First-principles data

When SrPd₂(110) (Fd3̄m) on a MgAl₂O₄(110) (Fd3̄m) substrate is calculated with r2SCAN+rVV10 with HSE06 band edges (remark: this method failed a lab check: a barrier's change between two metals on one substrate), the Schottky barrier height for electrons is 3.19 eV and the Schottky barrier height for holes is 4.08 eV.
When Li(110) (Im3̄m) on top of ZrRh₃(100) (Pm3̄m), fit 4 is calculated with r2SCAN+rVV10, the interfacial work of separation is 2.97 J/m^2, the d_min (film–substrate) is 2.53 Å and the interfacial contact potential is -1.54 eV.